Within r2SCAN, Ta2SiC in P63/mmc is found to have a resistivity from phonons at 300 K (in the basal plane) of 22.71 μΩ cm, a resistivity from phonons at 300 K (along c) of 13.68 μΩ cm, an electron-phonon coupling constant λ of 0.368 and an electrons' mean free path at 300 K of 8.942 nm.
GaSrAs in P3m1 was studied in PBEsol, where its energy of formation equals -0.72 eV/atom.
BiTeS2 in C2 was studied in rVV10 (remark: without LO-TO splitting), where its top optical phonon equals 280 cm-1.
AlIn2 in P4/mmm was studied in SOGGA, where its volume equals 23.0 Å³/atom.
Sn2Ba4SeS7 in P1 was studied in MACE-MPA-0+D3(BJ) (machine-learned potential), where its energy of formation equals -1.54 eV/atom.
ZrSc2N3 in Immm (-0.5% uniaxial strain along [010]) was studied in r2SCAN, where its longest distance from N to its first shell of neighbours equals 2.276 Å and its mean transverse strain equals 0.098 %.
Within SOGGA11, Al2InAs2Sb in Pm is found to have a volume of 26.5 Å³/atom.
hexagonal MnCoGe in P63/mmc (+2.4% biaxial strain in the (10-10) plane, other dimensions held) was studied in PET-OMat-S (machine-learned potential), where its energy relative to the unstrained cell equals 12.47 meV/atom and its mean in-plane stress, positive in tension equals 6.271 GPa.
Within PBEsol, Al4La4SeS in C2/m is found to have a volume of 25.2 Å³/atom.
Within SevenNet-0 (machine-learned potential), Pb2Co2Sr in I4/mmm (remark: doubtful: it relaxed to a cell whose proportions differ from the given one's by over 8%) is found to have a lowest optical phonon at the zone centre (negative if imaginary) of -67.86 cm⁻¹.
Cs5CuAs2 in R-3m was studied in PET-OMat-S (machine-learned potential), where its bulk modulus equals 14 GPa.
Within PET-OMat-S (machine-learned potential), ZnLa2O4 in I4/mmm is found to have a lowest optical phonon at the zone centre (negative if imaginary) of 112.5 cm⁻¹.
Sc2O2Se in P-3m1 (-2% uniaxial strain along [0001]) was studied in PBEsol, where its lowest optical phonon at the zone centre (negative if imaginary) equals 159.2 cm⁻¹.
IrNb5 in Cmmm was studied in r2SCAN, where its volume equals 17.2 Å³/atom.
Within r2SCAN, InScY2N4 in Cmmm (at 8 GPa) is found to have a calculated smallest direct gap of 1.224 eV.
Within r2SCAN, NiMo2Ti3 in P4/mmm is found to have a density of 7.295 g/cm³, a mean distance to the nearest neighbour of 2.677 Å, a lattice constant a of 3.125 Å, a lattice constant c of 9.191 Å and a mean distance from the Ni site to its 14 nearest neighbours of 2.841 Å.
Within v2-sregTM, BaSrSeTe in R3m is found to have a hole mass (harmonic mean over directions) of 0.487 m_e.
BeCN2 in I-4m2 (at 2.5 GPa) was studied in r2SCAN, where its volume equals 9.3 Å³/atom.
Within EAM (force field), MgPd3Ni2 in P-3m1 is found to have a lowest optical phonon at the zone centre (negative if imaginary) of 42.38 cm⁻¹.
Within r2SCAN, RbK3Cl4 in Cmmm is found to have a static permittivity of 4.9.
In2AsPSe6Te2 in P1 was studied in HLE16 (remark: doubtful), where its mean electron mass equals 0.74 m_e.
Pd3AuW2 in Pmm2 (+1.6% uniaxial strain along [001]) was studied in PBEsol (remark: without LO-TO splitting), where its top optical phonon equals 215 cm-1.
As measured, unstrained CdS (wurtzite, P63mc) has a band gap of 2.42 eV (at Γ). hexagonal CdS (+0.5% biaxial strain in the (11-20) plane) was studied in PBEsol, where its calculated smallest direct gap equals 1.013 eV.
ZnLi2GeTe4 in I-42m was studied in MS-PBEl (remark: doubtful: it includes the strain energy of another functional's geometry), where its energy of formation equals -0.52 eV/atom.